Calculated properties

RPBE//rev-vdW-DF2 predicts that the reaction TiCl* + H* → Ti* + HCl* on Si-terminated TiSi(210) (axes b < c < a) (remark: no saddle was found on the path) has a maximum energy along the proposed reaction path, relative to the separately adsorbed reactants of 2.20 eV. optB88-vdW//rev-vdW-DF2 predicts that the reaction HI* + Cl* → HCl* + I* on Cu(111) (remark: the same calculation in rev-vdW-DF2 missed its lab check; no saddle, as the path falls straight to the products; the top lies below the separated reactants or products) has a maximum energy along the proposed reaction path, relative to the separately adsorbed reactants of -0.10 eV. optB88-vdW//rev-vdW-DF2 predicts that Al(CH₃CH(CH₂)CH₃)3* + ScI₃* → Al(CH₃CH(CH₂)CH₃)3I* + ScI₂* on the Al/Sc-terminated Al₃Sc(111) surface (remark: the same calculation in rev-vdW-DF2 missed its lab check; no saddle, and the path may rise further; the top lies below the separated reactants or products) has a maximum energy along the proposed reaction path, relative to the separately adsorbed reactants of 0.81 eV. optB88-vdW//rev-vdW-DF2 predicts that the surface reaction AlI(ads) + H(ads) → Al(ads) + HI(ads) on Al/Co-terminated CoAl(110) (remark: the same calculation in rev-vdW-DF2 missed its lab check; no saddle, and the path may rise further; the top lies below the separated reactants or products) has a maximum energy along the proposed reaction path, relative to the separately adsorbed reactants of 1.90 eV. rev-vdW-DF2 gives the reaction acac* + O* → CH3C(O)CHC(CH2)O* + OH* on Ni(111) (acac: acetylacetonate) (remark: this method missed its lab check; no saddle was found on the path) a maximum energy along the proposed reaction path, relative to the separately adsorbed reactants of 0.99 eV. RPBE//rev-vdW-DF2 predicts that the reaction Ni(tmeda)Cl2* + SiH3* → Ni(tmeda)Cl* + SiH3Cl* on Ni/Si-terminated NiSi(111) (tmeda: tetramethylethylenediamine) (remark: no saddle, as the path falls straight to the products; further bonds break past the saddle) has a maximum energy along the proposed reaction path, relative to the separately adsorbed reactants of 1.11 eV. r2SCAN+rVV10//rev-vdW-DF2 predicts that the surface reaction Ta(NH₂)Br(ads) + H(ads) → Ta(NH₂)(ads) + HBr(ads) on N-terminated ε-TaN(101̄1) (remark: the same calculation in rev-vdW-DF2 missed its lab check; probably too high; no saddle, and the path may rise further) has a maximum energy along the proposed reaction path, relative to the separately adsorbed reactants of 3.58 eV. optB88-vdW//rev-vdW-DF2 predicts that the Langmuir–Hinshelwood step Zn(C₂H₅)₂* + MoO₂Br₂* → Zn(C₂H₅)₂Br* + MoO₂Br* on Mo(110) (remark: the same calculation in rev-vdW-DF2 missed its lab check; no saddle, and the path may rise further; a reactant or product has no intact minimum) has a maximum energy along the proposed reaction path, relative to the separately adsorbed reactants of 0.84 eV. RPBE//rev-vdW-DF2 predicts that the reaction AlH(CH3)2I* + TaI4* → Ta(CH3)I4* + AlH(CH3)I* on Al-terminated Al3Ta(110) (remark: a lower path, on which other bonds change too, may exist; no saddle, as the path falls straight to the products) has a maximum energy along the proposed reaction path, relative to the separately adsorbed reactants of 2.17 eV. r2SCAN+rVV10//rev-vdW-DF2 gives the CH₃C(C)OH* + O* → CH₃C(C)O* + OH* step on the (0001) surface of Ru (remark: the same calculation in rev-vdW-DF2 missed its lab check; no saddle was found on the path; the top lies below the separated reactants or products) a maximum energy along the proposed reaction path, relative to the separately adsorbed reactants of 0.41 eV. optB88-vdW//rev-vdW-DF2 predicts that the reaction CoCl2* + SiH3* → CoCl* + SiH3Cl* on Co(0001) (remark: the same calculation in rev-vdW-DF2 missed its lab check; no saddle was found on the path; a reactant or product has no intact minimum) has a maximum energy along the proposed reaction path, relative to the separately adsorbed reactants of 2.23 eV. RPBE//rev-vdW-DF2 gives the reaction Al(C₂H₅)₂* + RhCl₃* → Al(C₂H₅)₂Cl* + RhCl₂* on the Al/Rh-terminated RhAl(110) surface (remark: no saddle, as the path falls straight to the products; the top lies below the separated reactants or products) a maximum energy along the proposed reaction path, relative to the separately adsorbed reactants of -0.01 eV. rev-vdW-DF2 predicts that the reaction RhCl(CO)2* + H* → Rh(CO)2* + HCl* on Rh(111) precovered with 11.9 H per nm² (1.01 nm² cell) (remark: this method missed its lab check on clean surfaces' barriers; no saddle was found on the path) has a maximum energy along the proposed reaction path, relative to the separately adsorbed reactants of 1.38 eV. r2SCAN+rVV10//rev-vdW-DF2 predicts that the Langmuir–Hinshelwood step IrCl₃* + AlH₂* → AlH₂Cl* + IrCl₂* on Ir(111) (remark: the same calculation in rev-vdW-DF2 missed its lab check; a bond is so stretched that an adsorbate may be little more than its pieces; no saddle, as the path falls straight to the products) has a maximum energy along the proposed reaction path, relative to the separately adsorbed reactants of 0.34 eV. RPBE//rev-vdW-DF2 gives the reaction SiH4* + Cl* → SiH3* + HCl* on Sc/Si-terminated ScSi(010) (axes c < a < b) (remark: the program warned about an electronic state; freeing the products takes more than this barrier; probably too high; no saddle, and the path may rise further; a reactant or product has no intact minimum) a maximum energy along the proposed reaction path, relative to the separately adsorbed reactants of 2.58 eV. r2SCAN+rVV10//rev-vdW-DF2 gives the reaction HBr* + O* → OH* + Br* on Mo/N-terminated β-Mo2N(001) (remark: the same calculation in rev-vdW-DF2 missed its lab check; no saddle, as the path falls straight to the products) a maximum energy along the proposed reaction path, relative to the separately adsorbed reactants of 0.03 eV. r2SCAN+rVV10//rev-vdW-DF2 gives the reaction ZnCl* + H* → Zn* + HCl* on W(110) (remark: the same calculation in rev-vdW-DF2 missed its lab check; no saddle was found on the path) a maximum energy along the proposed reaction path, relative to the separately adsorbed reactants of 2.44 eV. rev-vdW-DF2 predicts that the reaction H2* + I* → HI* + H* on N/Ti-terminated TiN(100) (remark: this method missed its lab check; no saddle, and the path may rise further; the top lies below the separated reactants or products) has a maximum energy along the proposed reaction path, relative to the separately adsorbed reactants of 1.81 eV. optB88-vdW//rev-vdW-DF2 gives the NH₃(a) + O(a) → NH₂(a) + OH(a) step at the silicon-terminated (011) plane of PtSi (indexed with b < a < c) (remark: the same calculation in rev-vdW-DF2 missed its lab check; the surface itself rearranges; no saddle, as the path falls straight to the products; the top lies below the separated reactants or products) a maximum energy along the proposed reaction path, relative to the separately adsorbed reactants of -0.28 eV. optB88-vdW//rev-vdW-DF2 gives SiI + H → HI + Si (all species adsorbed on Si-terminated IrSi(011), cell axes b < a < c) (remark: the same calculation in rev-vdW-DF2 missed its lab check; an adsorbate has partly split; no saddle, and the path may rise further) a maximum energy along the proposed reaction path, relative to the separately adsorbed reactants of 1.26 eV. optB88-vdW//rev-vdW-DF2 gives the reaction H₂O* + Cl* → HCl* + OH* on Si-terminated CoSi₂(111) (remark: the same calculation in rev-vdW-DF2 missed its lab check; a lower minimum lies just before the saddle; no saddle was found on the path; the top lies below the separated reactants or products) a maximum energy along the proposed reaction path, relative to the separately adsorbed reactants of 0.11 eV.